conversion of adsorbed Si2H6 to adsorbed SiH3SiH2 plus adsorbed hydrogen on Rh(211) covered beforehand by 1.7 hfac per nm², 1.78 nm² cell, hfac: hexafluoroacetylacetonate / rev-vdW-DF2 (remark: not checked against measurements; an adsorbed state may be short-lived; only a state on top of the layer, and a chemisorbed one may have been missed; it may split as it lands; the layer rearranges into a higher form than its reference, and a lower one may exist; an adsorbate has partly split; the layer has a lower arrangement that the search missed; the search may have missed a lower arrangement of the layer) / reaction energy relative to isolated adsorbed species, without coadsorbate interactions: -3.03 eV
*CH4 → *CH3 + *H over Ir(100) / rev-vdW-DF2 (remark: not checked against measurements) / reaction energy relative to isolated adsorbed species, without coadsorbate interactions: -0.41 eV